With r2SCAN+rVV10 with HSE06 band edges, we obtain for a tetragonal PbTiO3(100)/cubic CdS(110) junction a valence-band offset (film minus the substrate) of -0.650 eV and a conduction-band offset (film minus the substrate) of 0.0976 eV.

With r2SCAN+rVV10 with HSE06 band edges, we obtain for Pnma SrCaSn(100) on I-42m Zr3GeO8(001) a valence-band offset (film minus the substrate) of 3.90 eV and a conduction-band offset (film minus the substrate) of -1.19 eV.

Calculations on a monoclinic Cu2GeS3(010)/orthorhombic LiC(101) junction, fit 2 with r2SCAN+rVV10 with HSE06 band edges yield a valence-band offset (film minus the substrate) of 1.98 eV and a conduction-band offset (film minus the substrate) of -1.44 eV.

With r2SCAN+rVV10 with HSE06 band edges, we obtain for Fm-3m KCl(110) on Cc Cu2GeSe3(010) a valence-band offset (film minus the substrate) of -3.10 eV and a conduction-band offset (film minus the substrate) of 3.01 eV.

With r2SCAN+rVV10 with HSE06 band edges, we obtain for a hexagonal MoTe2(0001)/cubic Rb2O(111) junction a valence-band offset (film minus the substrate) of -0.269 eV and a conduction-band offset (film minus the substrate) of -1.81 eV.

Calculations on a tetragonal InGaSb2(100) [zincblende (110)]/monoclinic Bi2In4S9(001) junction with r2SCAN+rVV10 with HSE06 band edges yield a valence-band offset (film minus the substrate) of 1.36 eV and a conduction-band offset (film minus the substrate) of -0.828 eV.

With r2SCAN+rVV10 with HSE06 band edges, we obtain for an orthorhombic K2S3(010)/triclinic HfZrO4(001) [baddeleyite (001)] junction a valence-band offset (film minus the substrate) of 2.24 eV and a conduction-band offset (film minus the substrate) of -0.757 eV.

Calculations on P42/mnm SnO2(100) on Fmmm Cs2P3(001) with r2SCAN+rVV10 with HSE06 band edges yield a valence-band offset (film minus the substrate) of -2.97 eV and a conduction-band offset (film minus the substrate) of -1.51 eV.

With r2SCAN+rVV10 with HSE06 band edges, we obtain for a trigonal MgBr2(0001)/cubic Si(111) junction, fit 2 a valence-band offset (film minus the substrate) of -2.80 eV and a conduction-band offset (film minus the substrate) of 1.55 eV.

Calculations on a NaCl-type LiH(100)/trigonal TiS2(0001) junction with r2SCAN+rVV10 with HSE06 band edges yield a valence-band offset (film minus the substrate) of -0.0128 eV and a conduction-band offset (film minus the substrate) of 3.34 eV.

Calculations on a rhombohedral RbLuS2(10-14)/cubic Ge(110) junction with r2SCAN+rVV10 with HSE06 band edges yield a valence-band offset (film minus the substrate) of -1.92 eV and a conduction-band offset (film minus the substrate) of 0.638 eV.

Calculations on a tetragonal InGaSb2(112) [zincblende (110)]/zircon-type ZrSiO4(110) junction with r2SCAN+rVV10 with HSE06 band edges yield a valence-band offset (film minus the substrate) of 4.80 eV and a conduction-band offset (film minus the substrate) of -1.58 eV.

Calculations on a rhombohedral TlBiS2(0001)/rhombohedral Sb2Te3(0001) junction with r2SCAN+rVV10 with HSE06 band edges yield a valence-band offset (film minus the substrate) of 0.197 eV and a conduction-band offset (film minus the substrate) of 0.382 eV.

Calculations on a tetragonal ZrO2(001)/cubic PbTiO3(100) junction with r2SCAN+rVV10 with HSE06 band edges yield a valence-band offset (film minus the substrate) of -1.69 eV and a conduction-band offset (film minus the substrate) of 1.30 eV.

Calculations on P63mc GaN(0001)A on P-6m2 GaSe(0001) with r2SCAN+rVV10 with HSE06 band edges yield a valence-band offset (film minus the substrate) of -2.27 eV and a conduction-band offset (film minus the substrate) of -0.850 eV.

With r2SCAN+rVV10 with HSE06 band edges, we obtain for Fddd Sc2Te3(001) on Ia-3 Pr2O3(110) (remark: 4f levels left out) a valence-band offset (film minus the substrate) of 2.92 eV and a conduction-band offset (film minus the substrate) of -1.80 eV.

With r2SCAN+rVV10 with HSE06 band edges, we obtain for a rhombohedral ZnSnF6(11-20)/zircon-type ZrSiO4(110) junction a valence-band offset (film minus the substrate) of -1.72 eV and a conduction-band offset (film minus the substrate) of -1.88 eV.

With r2SCAN+rVV10 with HSE06 band edges, we obtain for a hexagonal Sr3GaN3(10-11)/tetragonal SnO2(110) junction a valence-band offset (film minus the substrate) of 2.48 eV and a conduction-band offset (film minus the substrate) of 1.05 eV.

Calculations on a monoclinic ScNbO4(110)/orthorhombic MgSiN2(010) junction, fit 2 with r2SCAN+rVV10 with HSE06 band edges yield a valence-band offset (film minus the substrate) of -2.17 eV and a conduction-band offset (film minus the substrate) of -2.62 eV.

With r2SCAN+rVV10 with HSE06 band edges, we obtain for a monoclinic Al2O3(100)/tetragonal BaWO4(001) junction a valence-band offset (film minus the substrate) of 0.770 eV and a conduction-band offset (film minus the substrate) of 1.19 eV.

Calculations on F-43m SiC(110) on Fm-3m SnTe(100) with r2SCAN+rVV10 with HSE06 band edges yield a valence-band offset (film minus the substrate) of -1.55 eV and a conduction-band offset (film minus the substrate) of 0.422 eV.

Calculations on an orthorhombic HfGeTe4(010)/tetragonal CuInS2(110) junction with r2SCAN+rVV10 with HSE06 band edges yield a valence-band offset (film minus the substrate) of 0.662 eV and a conduction-band offset (film minus the substrate) of 0.125 eV.

With r2SCAN+rVV10 with HSE06 band edges, we obtain for a rock-salt NdN(100)/tetragonal CuGaS2(101) junction, fit 2 (remark: 4f levels left out) a valence-band offset (film minus the substrate) of 0.876 eV and a conduction-band offset (film minus the substrate) of -0.813 eV.

With r2SCAN+rVV10 with HSE06 band edges, we obtain for P63mc CdS(11-20) on P63/mmc BN(0001) a valence-band offset (film minus the substrate) of 0.258 eV and a conduction-band offset (film minus the substrate) of -3.07 eV.